Calculated properties

When the (130) surface of Ti5Rh [Cmcm] is calculated with DFT-r2SCAN, the WF is 3.82 eV. We ran DFT-HSE06 on Ba2InOsO6 [Fm-3m] and found that its largest local moment is 1.42 μ_B, its net magnetization is 0.00 T and its energy by which FM order is favored over the best competing order is -22 meV per magnetic atom. When the (121) surface of Zr6ZnO [P-1] is calculated with DFT-r2SCAN, the WF is 3.85 eV. We ran DFT-r2SCAN on the (10-12) surface of Ti3GeN2 [P63/mmc] and found that its WF is 3.52 eV. When LiAgO2 [P21/c] is calculated with DFT-r2SCAN, the incompressibility is 75 GPa. We ran DFT-r2SCAN on Fe2ReAl [P4/mmm] and found that its incompressibility is 185 GPa. When Ag2AlBSe4 [I-4] is calculated with DFT-r2SCAN, the incompressibility is 68 GPa. When Sr2NdSmMn4O12 [Cm] is calculated with PBEsol+DMFT at 600 K (remark: 4f levels left out; 4f moments left out), the magnetic-ion share of the DMFT DOS at the gap edge where that share is smaller (0 if gapless or if a wide band sets the gap) is 0.00 % and the average long-lived magnetic moment of the Mn atoms from DMFT is 3.39 μ_B. We ran DFT-r2SCAN on EuGe2-type CaSi2 [P-3m1] and found that its incompressibility is 65 GPa. When TiRh2Cu [P4/mmm] is calculated with DFT-r2SCAN, the mean atomic volume is 13.4 A^3/atom. We ran DFT-r2SCAN on Te2SeO7 [Pmn21] and found that its incompressibility is 28 GPa. When ZnAlPS [R3m] is calculated with DFT-r2SCAN, the mean atomic volume is 20.0 A^3/atom. When the (310) surface of Th3Si2 [P4/mbm] is calculated with DFT-r2SCAN, the WF is 3.32 eV. When rock salt strontium oxide [Fm-3m] is calculated with AFQMC on cohesion (against r2SCAN), the auxiliary-field quantum Monte Carlo correction to the cohesive energy is -0.08 eV per atom. We ran DFT-r2SCAN on Bi5Al2O12 [C2/m] (remark: the magnetic order is undecided) and found that its largest local moment is 0.10 μ_B, its net magnetization is 0.05 T, its abs(P(E_F)) is 72 % and its energy by which FM order is favored over the best competing order is 2 meV per magnetic atom. When the (10-2) surface of MnGaF5 [C2/c] is calculated with r2SCAN+U, the γ_surf is 0.48 J/m2. Measurements on BaO (Fm-3m) find a band gap of 4.2 eV (single crystal). We ran DFT-HSE06 on barium oxide [P63/mmc] and found that its calculated band gap E_g is 3.49 eV. When Nb2AlB6 [P6/mmm] is calculated with DFT-r2SCAN, the mass per unit volume is 5.68 g/cm^3, the energy relative to the most stable decomposition products is 43 meV per atom, the cohesive energy of the solid is 6.47 eV per atom and the density of states at the Fermi level is 0.28 per eV per atom. We ran r2SCAN+U on LiNi3O4 [C2/m] and found that its mean atomic volume is 8.8 A^3/atom. We ran AFQMC on cohesion (against r2SCAN) on CsCO2N4 [P-1] and found that its auxiliary-field quantum Monte Carlo correction to the cohesive energy is -0.08 eV per atom. We ran DFT-r2SCAN on Hf2Mo2C3 [C2/m] and found that its mass per unit volume is 10.91 g/cm^3, its energy relative to the most stable decomposition products is 43 meV per atom, its cohesive energy of the solid is 7.32 eV per atom and its density of states at the Fermi level is 0.39 per eV per atom. We ran DFT-r2SCAN on the (210) surface of Mn3AuN [Pm-3m] and found that its WF is 3.86 eV. We ran DFT-r2SCAN on Cu2TeS [P-4m2] and found that its incompressibility is 77 GPa. We ran DFT-r2SCAN on Ni5Al2 [Cccm] and found that its magnetic moment is 0.00 Bohr magnetons per atom. When the (100) surface of Sb2Te3 [Pnma] is calculated with r2SCAN+rVV10, the γ_surf is 0.20 J/m2. We ran r2SCAN+rVV10 on the (011) surface of ZrSnF6 [P2/c] and found that its γ_surf is 0.49 J/m2. When La2MgIr2 [C2/c] is calculated with DFT-r2SCAN, the mean atomic volume is 23.4 A^3/atom. When ScB2 (P6/mmm) is measured, the formation enthalpy is -307 kJ/mol (AlB2 type, solution calorimetry). When AlB2-type scandium diboride [P6/mmm] is calculated with the RPA on formation and cohesion (on r2SCAN's orbitals), the formation energy in the random phase approximation is -0.88 eV per atom and the RPA cohesive energy is 5.92 eV per atom. We ran r2SCAN+rVV10 on CuCdGaS3 [Cm] and found that its ΔH_f is -0.71 eV per atom. We ran DFT-r2SCAN on Zr2NiAl3 [R-3m] and found that its mean atomic volume is 16.6 A^3/atom. We ran G0W0 from HSE06 on MgGa2GeN4 [I-42m] and found that its minimum direct gap minus fundamental gap (G0W0 on HSE06) is 0.00 eV. We ran DFT-HSE06 on MgCdS2 [P-4m2] and found that its calculated band gap E_g is 3.19 eV.